DFT results

Q: What does DFT (r2SCAN) give for Rh3InSnS2 (R-3m, no. 166)?
A: The electron mass m* in the basal (ab) plane is 1.2 m₀ and the effective electron mass in the c direction is 0.97 m₀.